DFT results

Calculations on Cs2ZnSi (space group Cmcm) (-1% isotropic strain within the (001) plane) with PBEsol+D3(BJ) yield a hole eff. mass (directional harmonic avg.) of 0.516 m_0.
With MGGAC, we obtain for InBN2 (space group P3m1) a hole eff. mass (directional harmonic avg.) of 0.453 m_0.
Calculations on BaCa3O12 (space group C2) with optB88-vdW yield a hole eff. mass (directional harmonic avg.) of 2.601 m_0.
With vdW-DF-cx, we obtain for hexagonal delafossite YCuO2 (remark: doubtful) a hole eff. mass (directional harmonic avg.) of 1.705 m_0.
Calculations on Pb2Y2ZnW2O12 (space group R-3) (+1% isotropic strain within the (0001) plane) with PBEsol yield a hole eff. mass (directional harmonic avg.) of 0.948 m_0, a strain energy per atom of 2.044 meV per atom and a ⟨σ∥⟩ (tension positive) of 2.821 GPa.
With BLYP, we obtain for Pb3SSeTe (space group Imm2) a hole eff. mass (directional harmonic avg.) of 0.161 m_0.
Calculations on Al4PAsSb2 (space group Cm) (-1.5% uniaxial strain along [001]) with r2SCAN yield a hole eff. mass (directional harmonic avg.) of 0.257 m_0, a strain energy per atom of 1.842 meV per atom and a uniaxial normal stress (compression negative) of -1.544 GPa.
Calculations on C6H9BrN2Se2 (space group C2/c) (on the lattice of C6H9BrN2S2) with rVV10 (remark: doubtful) yield a hole eff. mass (directional harmonic avg.) of 2.883 m_0.
Calculations on PbCaSn2O6 (space group P4/mmm) with r2SCAN (remark: doubtful) yield a hole eff. mass (directional harmonic avg.) of 1.432 m_0.
With r2SCAN, we obtain for CsBrCl6 (space group C2/m) a hole eff. mass (directional harmonic avg.) of 1.185 m_0.
With r2SCAN-L, we obtain for CdI2-type silicon disulfide (space group P-3m1) (P = 8 GPa) a hole eff. mass (directional harmonic avg.) of 0.519 m_0.
With rVV10, we obtain for C6N6Se3 (space group P21) (at 2 GPa) a hole eff. mass (directional harmonic avg.) of 1.393 m_0.
Calculations on In2GaAl2N5 (space group I-4m2) with r2SCAN yield a hole eff. mass (directional harmonic avg.) of 0.447 m_0.
With r2SCAN, we obtain for LiCuPb2Cl6 (space group R3) (remark: doubtful) a hole eff. mass (directional harmonic avg.) of 4.677 m_0.
Calculations on ScInS2 (space group P63/mmc) (+1% isotropic strain within the (10-10) plane) with PBEsol yield a hole eff. mass (directional harmonic avg.) of 0.261 m_0, a strain energy per atom of 1.338 meV per atom and a ⟨σ∥⟩ (tension positive) of 1.158 GPa.
With r2SCAN+D3(BJ), we obtain for C26H12S8 (space group P-1) (remark: doubtful) a hole eff. mass (directional harmonic avg.) of 1.123 m_0.
With LDA, we obtain for β-oxygen (space group R-3m) a hole eff. mass (directional harmonic avg.) of 2.956 m_0 and a maximum spin magnetic moment on a single atom of 0.804 Bohr magnetons.
With r2SCAN+rVV10, we obtain for CaSnBr4 (space group C2/m) a hole eff. mass (directional harmonic avg.) of 0.751 m_0, a Hill-averaged shear modulus GH of 8.40 GPa, a Young's modulus E in the Hill approximation of 21.53 GPa and a Poisson's ratio (Hill) of 0.282.
Calculations on Sr2Ca2Sb2Te (space group I4/mmm) with rSCAN yield a hole eff. mass (directional harmonic avg.) of 0.302 m_0.
With r2SCAN+rVV10, we obtain for C2N4O4S3 (space group C2/c) (under biaxial strain of -3% in the (001) plane, other dimensions fixed) a hole eff. mass (directional harmonic avg.) of 2.565 m_0, a strain energy per atom of 3.302 meV per atom and a ⟨σ∥⟩ (tension positive) of -1.385 GPa.
With WC, we obtain for ZnHF (space group Pmn21) a hole eff. mass (directional harmonic avg.) of 0.536 m_0 and a median of the optical transition energies of 5.540 eV.
Calculations on ScInAl2N4 (space group C2/m) with r2SCAN (remark: doubtful: two programs disagree under PBEsol) yield a hole eff. mass (directional harmonic avg.) of 0.571 m_0.
With HSE06+D3(BJ), we obtain for C9H5N (space group P-1) (P = 1 GPa) (remark: doubtful) a hole eff. mass (directional harmonic avg.) of 4.047 m_0.
With rVV10, we obtain for C16H11BrO (space group P21/c) a hole eff. mass (directional harmonic avg.) of 4.337 m_0.
Calculations on Sc2Se2Te (space group R3m) with r2SCAN+rVV10 yield a hole eff. mass (directional harmonic avg.) of 0.479 m_0.
Calculations on beta-lead(II) oxide (space group Pbcm) with GLLB-SC yield a hole eff. mass (directional harmonic avg.) of 5.880 m_0.
With PBEsol, we obtain for SrSn2NiF8 (space group P2/m) (lattice parameters set to SrCo2NiF8 values) a hole eff. mass (directional harmonic avg.) of 1.455 m_0 and a maximum spin magnetic moment on a single atom of 1.595 Bohr magnetons.
Calculations on GeSi5 (space group P-3m1) (-1% [0001] uniaxial strain) with r2SCAN yield a hole eff. mass (directional harmonic avg.) of 0.203 m_0, a strain energy per atom of 1.263 meV per atom and a uniaxial normal stress (compression negative) of -1.931 GPa.
Calculations on C2H8N4O3 (space group P21/c) (P = 1 GPa) with r2SCAN+D3(BJ) (remark: doubtful) yield a hole eff. mass (directional harmonic avg.) of 3.485 m_0.
Calculations on TlGaF6 (space group R-3) (under biaxial strain of +3% in the (0001) plane, other dimensions fixed) with HSE06 (remark: doubtful) yield a hole eff. mass (directional harmonic avg.) of 1.769 m_0.
Calculations on Sc3Ga2N5 (space group I-4m2) with r2SCAN yield a hole eff. mass (directional harmonic avg.) of 1.079 m_0.
With GAM, we obtain for InGa3P4 (space group P3m1) a hole eff. mass (directional harmonic avg.) of 0.352 m_0.